Calculated properties

| formula | system | method | remark | result |
|---|---|---|---|---|
| reaction P2* → 2 P* on Al-terminated γ-TiAl(110) | - | rev-vdW-DF2 | this method missed its lab check | activation energy from the adsorbed reactant 0.50 eV |
| isolated Li atom on substrate-free 1T-PtSe2 single layer with a cross-layer Se vacancy pair on nearest-neighbour top and bottom sites | - | r2SCAN+rVV10 | this method missed its lab check | binding strength at the deepest site, measured from the isolated atom (positive if bound) 3.06 eV; adsorption energy at the most stable site relative to bulk Li, negative if more stable than the bulk -1.44 eV; energy change from an adatom on the pristine sheet to the most stable site -0.97 eV |
| initially bare α-quartz SiO2(0001), closed by siloxane bridges, after replacing 1.4 O per nm² by 2 Cl each | 1.44 nm² cell | r2SCAN+rVV10 | a rebuilt layer, which a real surface needn't reach; from a provisional projection | average Cl–Si ICOHP of added Cl bonded to 1 Si -8.31 eV; mean ICOBI per Cl–Si bond, added Cl with 1 Si neighbours 0.91 |
| reactant complex of the gas-phase protolysis WH2Cp2 + CH3OH → WH(CH3O)Cp2 + H2 | calculated as a singlet | ωB97M-V//ωB97X-D3(BJ) | not checked against measurements | ΔH_298 with respect to the isolated reactants -30.1 kJ mol⁻¹ |
| (-111) facet of monoclinic ZrO2 hydroxylated to 4.5 bridging OH sites per nm² | band of the bend of OH bonded to two Zr (one mode per cell) at the reacting site before the step O-H* + SiMe3(NMe2) → O-SiMe3* + HNMe2, cell area 1.3 nm² | DFT (PBEsol) | such values missed their lab check in r2SCAN+rVV10 | harmonic normal-mode frequency 760 cm-1 |
| amorphous Al2O3 with 7.2 OH per nm² | reaction O-H* + MoO2Cl2 → O-MoO2Cl* + HCl at a full inhibitor layer of benzenethiol (bound by PhSH + OH* → C6H5S* + H2O; 2.7 per nm²), less one molecule per cell,, 1.11 nm² cell, gas at 10 Pa | transition-state theory on r2SCAN+rVV10 | not checked against measurements; one patch of a glass that a learned potential made; the slab has a lower form; with estimated vibrations | log10 of the prefactor of the reaction from the adsorbed state in s⁻¹ at 400 °C 13.2; log k (base 10, k in s⁻¹) for the surface reaction from the adsorbed state at 400 °C 3.8 |
| InGaZnO4 (amorphous) | In atom (neighbours O at 2.14, 2.14, 2.15, 2.17 and 2.25 Å; nearest metal In at 3.19 Å; 4.31 Å from the defect) at an O vacancy holding one H (charge 0; as H on metal; the missing O was bonded to 1 In, 1 Ga and 1 Zn; nearest metals Ga at 1.8 Å, In at 2.0 Å, Zn at 2.5 Å, Zn at 2.8 Å and Ga at 3.6 Å) | LAK on r2SCAN geometries | not checked against measurements; a learned potential made the glass; it may ionize in a larger cell; the isotropic part lacks core polarization; this form is never the stable one in HSE06 | isotropic hyperfine interaction with the indium-115 nucleus 69.0 MHz; ¹¹⁵In hyperfine coupling tensor principal component (smallest in magnitude) 68.0 MHz; ¹¹⁵In HFCC (intermediate-magnitude principal component) 68.0 MHz; principal value of A(¹¹⁵In) with the largest magnitude 71.0 MHz |
| EtSH adsorbed on Mo(110), with half a layer of O in threefold hollows (2×1) | molecular adsorbate, areal density 0.89 nm⁻² | r2SCAN+rVV10 | at best metastable, as a reacted form is lower in r2SCAN+rVV10 | net QTAIM charge of the adsorbate 0.04 e; change in work function on adsorption (ΔΦ) -1.12 eV |
| c-silicon | arsenic in an interstitial position, net magnetization 0 μB (q = +1), 1 μB (q = 0) | HISS | the carrier moves to other atoms on the way, and a lower barrier may exist; one vibration describes it poorly; such barriers missed their lab check, and real ones can be far lower | E_b (Marcus), electron capture, q = +1 0.23 eV |
| HfN(100) slab with Hf/N termination and a CO adsorbate layer | surface cell area 1.03 nm² | rev-vdW-DF2 | not checked against measurements; the surface itself rearranges; at best metastable in rev-vdW-DF2; a forced packing, past saturation; the program warned about an electronic state | average E_ads at 15.6 adsorbates/nm², negative for exothermic adsorption -0.56 eV |
| O vacancy near the SiO2/Si3N4 interface | interface 1, depth 2.7 Å into a-SiO2, 2 silicon neighbors | hybrid DFT (HSE06) | one site in one model | total spin moment in charge state +1 1 Bohr magnetons; R_min(Si-Si) across the vacancy (charge +1) 4.32 Å; highest Hirshfeld atomic spin density, on Si, q = +1 0.69 Bohr magnetons |
| Au grown pseudomorphically on monolayer WS2 | 3 ML thick | r2SCAN+rVV10 | - | work function (WF) 4.81 eV; nearest-neighbor distance from the first layer to substrate S 2.45 Å; mean Bader charge per first-layer atom 0.02 e; layer-resolved Hirshfeld spin moment per atom of the top layer, absolute value 0.00 Bohr magnetons; top-layer d-band centroid relative to the Fermi energy -3.46 eV |